orthorhombic Cd4S3Se (space group Pmn21) by r²SCAN+rVV10 and r²SCAN → hole polaron mass 1.5 m_e
AgZn2GaS4 (space group I-42m) by DFT (r2SCAN) → hole polaron mass 1.3 m_e